Calculated properties

Within harmonic transition-state theory on r2SCAN+rVV10//rev-vdW-DF2, the decomposition of surface-bound COH to surface-bound CO and hydrogen adatom on Mo(111) (remark: the same calculation in rev-vdW-DF2 missed its lab check on barriers) is found to have a log10 of the forward rate constant in s⁻¹ at 200 °C of 10.5, a log10 of the forward rate constant in s⁻¹ at 300 °C of 11.0, a log10 of the forward rate constant in s⁻¹ at 400 °C of 11.3 and a log10 of the reverse reaction rate per site in s⁻¹ at unit coverages and 300 °C of 0.6. Within ωB97M-V/SMD//B3LYP-D4, the second transition state in the aqueous cleavage of the Si-N bond of Si(OH)3-NHSi(CH3)3 (a cluster model of SiCN) by acid hydrolysis with H3O⁺ (3 further explicit waters, etchant at 1 mol/L, associative path; at this point: Si-N breaks and 2 H transfers) is found to have a Wiberg bond index of the Si–N bond to the leaving group of 0.25, an intrinsic atomic orbital (IAO) charge on the Si center of 1.89 e and an intrinsic atomic orbital (IAO) charge of the departing nitrogen of -0.96 e. wz-GaN with a cation-site Lu concentration of 16.7% ((0001) film at +3% biaxial strain, one quasi-random Ga40Lu8N48 cell) was studied in DFT (PBEsol) (remark: not checked against measurements), where its unit-cell parameter a equals 3.367 angstrom and its unit-cell edge c equals 5.113 angstrom. near-interface oxygen vacancy in a-HfO2/a-InGa3Zn2O8 (1.0 Å into the amorphous HfO2 from interface 1, total charge 0, reaction: the O vacancy + H2 → 2 H on its cations) was studied in DFT (r2SCAN) (remark: one path at one site in one model; the H2 is bound to the site; the reactants have a lower arrangement; not checked against measurements), where its activation energy of the forward reaction equals 0.05 eV and its ΔE = E_final − E_initial equals -1.50 eV. a single gas-phase pair of neutral Ti and Te atoms (lowest electronic state found, relative to the separate atoms) was studied in scalar-relativistic ωB97M-V (remark: not checked against measurements), where its interaction energy at a separation of 1.2 Å equals 78.03 eV, its interaction energy at a separation of 1.3 Å equals 52.00 eV, its interaction energy at a separation of 1.4 Å equals 35.02 eV, its interaction energy at a separation of 1.5 Å equals 22.97 eV, its interaction energy at a separation of 1.6 Å equals 14.55 eV and its interaction energy at a separation of 1.8 Å equals 4.438 eV. the aqueous species Ru(C2H4NO2)(H2O)4²⁺ (octahedral, doublet, ligand bound by 1 amine N and 1 carboxyl O; ligand, in any protonation state: glycinate) was studied in ωB97M-V/SMD//B3LYP-D4 with no outer waters, where its Ru-O(carboxyl) bond order (Wiberg) equals 0.56, its Wiberg bond index between Ru and the amine N of the ligand equals 0.48, its smallest Ru–O(water) Wiberg bond index (WBI) equals 0.27 and its Ru–H₂O Wiberg bond order (highest value) equals 0.39. Within ωB97X-D3(BJ), gaseous RuBr(CO)2⁻ (singlet, anion of: bromodicarbonylruthenium) is found to have a charge on the Ru atom from Hirshfeld population analysis (HPA) of 0.02 e, a charge on the Br atom from Hirshfeld population analysis (HPA) of -0.45 e and a stockholder (Hirshfeld) charge on each carbon monoxide ligand of -0.28 e. Within HSE06-D3(BJ)//r2SCAN+rVV10, the reaction [C5H7O2]* + HfCp(NMe2)3 → NMe2* + [C5H7O2]Hf(C5H5)(NMe2)2 (HfCp(NMe2)3 = (cyclopentadienyl)tris(dimethylamido)hafnium) at a full inhibitor layer of acetylacetone (enol) (bound by Hacac + NH2* → C5H7O2* + NH3; 3.4 per nm²) on NH2/NH-terminated amorphous Si3N4 (4.3 NH2/nm², 4.3 NH/nm²) (1.16 nm² cell) (remark: not checked against measurements; a structure isn't fully relaxed; from a constrained structure, not a true saddle; its edge-sharing tetrahedra may be unusually reactive; one patch of a glass that a learned potential made; other bonds change too; the slab has a lower form) is found to have an energy of the transition state with respect to the separated reactants of 4.83 eV and an activation energy Ea referenced to the adsorbed state of 5.44 eV. H2PO4⁻ attack on a Sn(OH)3-OSn(OH)3 cluster representing SnO2 with Sn–O bond rupture in aqueous medium (3 further explicit waters, etchant at 1 mol/L, a path on which the metal first binds the new group) was studied in r2SCAN-D4/SMD//B3LYP-D4 (remark: this method missed its lab check; includes the metal's uptake of water; the metal may hold too few waters; forms with a further bridge, which can be much lower, were left out), where its G(reactant complex) − G(separated reactants) at 25 °C equals -66.9 kJ/mol, its free energy of the Sn–O bond-forming transition state TS1 relative to the isolated reactants at 25 °C equals -59.9 kJ/mol, its G(intermediate) − G(separated reactants) at 25 °C (bond intact, new non-aqua ligand on the metal) equals -116.9 kJ/mol, its Gibbs free energy of TS2 (Sn–O bond cleavage) relative to the separated reactants at 25 °C equals -77.3 kJ/mol and its product-complex free energy at 25 °C, referenced to the free reactants equals -83.6 kJ/mol. Within DFT (r2SCAN), interstitial H in a non-crystalline In-Ga-Zn mixed oxide (In:Ga:Zn = 1:3:2 by moles of metal) (charge -1, with H bonded to Zn at 1.63 Å, Ga at 1.80 Å, and 2.51 Å from the nearest O) (remark: a learned potential made the glass; this method's wavenumbers just missed their lab check) is found to have a highest harmonic vibrational frequency of H of 1641 1/cm and a Bader charge of H of -0.46 e. Within PBEsol on r2SCAN+rVV10 geometries, a free-standing (001) film of 2 cation layers cut from polar orthorhombic (Pca21) HfO2 (polar axis c, in-plane lattice relaxed, with areas as cut, bare, faces named by its polarization as cut) (remark: not checked against measurements) is found to have a bulk energy of the parent phase with respect to monoclinic P21/c bulk of 60.0 meV per cation. Within hybrid DFT (HSE06), Mo(i) in anatase titanium dioxide (remark: a lower state may be missing; less sure for a partly filled d or f shell; an unsure finite-size correction; the host's gap is unsure; this method missed its lab check) is found to have a transition level (+6/+5) above Ev of 1.85 eV and a transition level (+6/+5) below Ec of 1.84 eV. the aqueous conversion of [Co(C5H5N)(H2O)5]²⁺ (octahedral, quartet, ligand bound by 1 ring N) to [Co(C5H5N)(H2O)4]²⁺ (trigonal bipyramidal, quartet, ligand bound by 1 ring N) (balanced by liquid water; ligand, in any protonation state: pyridine) was studied in LC-ωPBE-D3(BJ)/SMD//B3LYP-D4 with no outer waters (remark: not checked against measurements), where its Gibbs energy change under standard-state conditions at 25 °C equals 13.9 kJ/mol. Within DFT (r2SCAN), an O vacancy near the monoclinic-HfO2(001)/amorphous-SiO2 interface (3.5 Å into the monoclinic HfO2 from interface 2, at a site bonded to 3 Hf, Fermi level at the VBM of monoclinic HfO2, against O2 molecules) (remark: one site in one model; not checked against measurements) is found to have a defect formation energy in charge state 0 of 6.75 eV, a defect formation energy in charge state -1 of 11.27 eV and a defect formation energy in charge state -2 of 15.89 eV. Within RPBE//rev-vdW-DF2, the conversion of IrH(PF3)4* + H* into Ir(PF3)4* + H2* on the Si-terminated IrSi(011) slab (bulk cell with b < a < c) is found to have a barrier height from the separately adsorbed reactants of 0.95 eV. Cu(Al) in rhodium aluminide (space group Pm-3m) was studied in DFT (PBEsol) (remark: not checked against measurements), where its formation energy relative to the most stable Cu site in the extreme Rh-rich limit, where a native defect has zero formation energy equals 0.00 eV, its formation energy relative to the most stable Cu site in the extreme Al-rich limit, where a native defect has zero formation energy equals 0.91 eV and its relative formation energy of Cu (most stable site = 0) at chemical potentials midway between the two limits equals 0.00 eV. Within r2SCAN+rVV10, the reaction O-H* + SiCl4 → O-SiCl3* + HCl (first ligand exchange) on hydroxylated monoclinic ZrO2(-111) surface with a bridging OH density of 4.5 nm⁻² (1.33 nm² cell) (remark: not checked against measurements) is found to have an E_ads of the unreacted molecule (negative = bound) of -1.91 eV, a net reaction energy including product desorption, from separated reactants to separated products of -1.13 eV and an E(separated products, best site found) − E(separated reactants) of -1.20 eV. The H(i)-H(i) complex in disilicon dinitride oxide (space group Cmc21) (charge 0, atom: N with 3 Si at 1.71 to 1.72 Å, 4.5 Å from the defect) was studied in r2SCAN ΔSCF (remark: such values missed their lab check), where its ΔBE(N 1s) vs. defect-free bulk equals -0.07 eV, its initial-state term of ΔEB(N 1s) (defective minus perfect crystal) equals -0.10 eV and its final-state contribution to the N 1s core-level shift relative to the perfect crystal equals 0.03 eV. An O atom (bonded to 2 In and 1 Ga; 2.63 Å from the defect) at an O vacancy holding one H (charge +1; as H on metal; the missing O was bonded to 3 In and 1 Zn; nearest metals Zn at 1.8 Å, In at 2.1 Å, In at 2.5 Å, In at 2.6 Å and Zn at 3.6 Å) in amorphous In-Ga-Zn-O (In:Ga:Zn = 3:1:2) was studied in DFT (r2SCAN) (remark: such values missed their lab check; a learned potential made the glass), where its C_Q(¹⁷O) equals 4.64 MHz and its EFG tensor asymmetry equals 0.35. Within transition-state theory on r2SCAN+rVV10 (no better than guessing on published processes), the initial uptake of methylsilane with no inhibitor on bare Si(100), with buckled dimers (p(2×2)) versus dried amorphous SiO2, with strained, exposed Si and 1.4 free OH per nm² (precursor at 10 Pa) (remark: this method missed its lab check on sticking probabilities; first steps on ideal surfaces, not a film's selectivity; one patch of a glass that a learned potential made; the limits are for a further step that takes 1 s or no time; the slab has a lower form; this approach missed its lab check on selectivity; uptake on bare Si may be too low) is found to have a lower limit of the log10 uptake rate ratio (bare Si to dried SiO2) at 500 °C of 2.1, a lower limit of the log10 uptake rate ratio (bare Si to dried SiO2) at 600 °C of 1.0, a high end of the range of log10 uptake rate ratios for bare Si over dried SiO2 at 500 °C of 4.5 and a high end of the range of log10 uptake rate ratios for bare Si over dried SiO2 at 600 °C of 5.7. Within rev-vdW-DF2 with HSE06 band edges, Li(Si) in GeSi3 (space group P-4m2) (an ordered alloy, on the 2g site with 2 Si + 2 Ge neighbours at a mean 2.38 Å, with the pure elements as reservoirs) (remark: not checked against measurements) is found to have a formation energy with the Fermi level at midgap of 2.31 eV and a stable charge state q at midgap EF of 0.00 e. the reaction TiI4* + SiCl3* → TiI3* + SiCl3I* on Si-terminated C54-TiSi2(111) was studied in optB88-vdW//rev-vdW-DF2 (remark: the same calculation in rev-vdW-DF2 missed its lab check; close to its periodic image, so may depend on the cell's size; only an estimate, as no saddle converged; further bonds break past the saddle), where its barrier height from the separately adsorbed reactants equals 0.65 eV. TS3 for Si–N cleavage in Si(NH2)2F-NHSiH3 (Si3N4 cluster model) by OH⁻ in water (2 further explicit waters, etchant at 1 mol/L, associative path; at this point: Si-N breaks and H transfer) was studied in B3LYP-D4/C-PCM, where its Si-N bond distance (bond to the leaving group) equals 2.370 angstrom and its imaginary-mode frequency νi (magnitude) equals 156 1/cm. Within PBEsol on HSE06 geometries, Cr(In) in bixbyite indium oxide (space group Ia-3) (charge +1, spin 1, on the In site with 6 O at a mean 2.19 Å, about C2 symmetry, nucleus: In with 6 O at 2.12 to 2.32 Å, 3.82 Å from the atom with the most spin, mean of 2 alike) (remark: the isotropic part lacks core polarization) is found to have a ¹¹⁵In isotropic hyperfine constant of 16.2 MHz and an anisotropic ¹¹⁵In hyperfine interaction constant b (A∥ = a + 2b) of 0.76 MHz. Within r2SCAN+rVV10, a short-circuited Rh(111)/Hf0.5Zr0.5O2(111)/Rh(111) capacitor with the film in the ferroelectric Pca2_1 phase (6 cation planes thick, ordered alloy, fcc Rh strained to fit the film, abrupt single-domain model, polarization counted from cubic fluorite, polarized from bottom to top, with one O vacancy in the outermost layer at the bottom interface, one per 45 Å², neutral cell) (remark: not checked against measurements) is found to have a distance between the vacant site and its nearest Zr neighbour in the relaxed structure of 2.08 angstrom, a distance between the vacant site and its nearest Rh neighbour in the relaxed structure of 1.71 angstrom, a distance between the vacant site and its nearest O neighbour in the relaxed structure of 2.16 angstrom and a distance between the vacant site and its nearest Hf neighbour in the relaxed structure of 2.07 angstrom. Cu2La (space group P6/mmm) was studied in DFT (PBEsol) (remark: not checked against measurements), where its aa component of the squared intraband plasma frequency, (ħω_p,aa)² equals 31.8 eV² and its square of the intraband plasma energy along the c axis equals 18.6 eV². Al_2 on α-Al2O3(0001) with 15.3 μ-OH per nm² (hydroxylated surface) (unreacted with the surface) was studied in HSE06+D3(BJ)//r2SCAN+rVV10 (remark: the same calculation in r2SCAN+rVV10 missed its lab check), where its energy of the heaped or upright form less the flat-lying form equals 0.00 eV. Within r2SCAN with HSE06 band edges, Fe(Si) in zinc-blende GeSi (remark: a further charge may be stable; a charge may not be stable; this method missed its lab check) is found to have a lowest thermodynamically stable charge state of -2 e. a Si DB backed by three Si atoms near the Si(001)/Al2O3 interface (0.9 Å into the Si from interface 1, the upper (001) face of Si against Al2O3, total charge 0, reaction: Si-H + HF → Si-F + H2) was studied in hybrid DFT (HSE06) (remark: one path at one site in one model; the bonds that change differ from those named; not checked against measurements), where its activation energy of the forward reaction equals 1.88 eV, its activation energy of the reverse reaction equals 1.87 eV and its ΔE = E_final − E_initial equals 0.01 eV. A Hf atom (bonded to 4 Cl, and to 2 Ni and Si of the surface) of intact adsorbed HfCl4 on bare NiSi(010), in the setting Pnma, whose b is the shortest axis (coverage 0.89 per nm²) was studied in r2SCAN ΔSCF on r2SCAN+rVV10 geometries (remark: its lab check passed, but had no case like this; the thin slab distorts; the surface is metastable, as it has a lower form; its calibration, in a metal, may not carry over; less sure for a transition metal in a compound), where its Hf 4f7/2 binding energy (referenced to the Fermi level, calibrated to one measured line) equals 16.30 eV. Within scalar-relativistic r2SCAN, a single gas-phase pair of neutral Li and Lu atoms (lowest electronic state found, spin-unrestricted) is found to have a total spin squared ⟨S²⟩ at an interatomic distance of 0.125 Å of 12, a total spin squared ⟨S²⟩ at an interatomic distance of 0.15 Å of 6.01, a total spin squared ⟨S²⟩ at an interatomic distance of 0.2 Å of 6.01, a total spin squared ⟨S²⟩ at an interatomic distance of 0.25 Å of 6.01, a total spin squared ⟨S²⟩ at an interatomic distance of 0.3 Å of 6.01 and a total spin squared ⟨S²⟩ at an interatomic distance of 0.35 Å of 6.01. surface decomposition of CH4* to CH3* + H* on the Al termination of Al3Ti(110) was studied in RPBE//rev-vdW-DF2, where its ETS − EIS, with the adsorbed reactant as initial state equals 1.85 eV and its ETS relative to the gas-phase reactant equals 1.90 eV.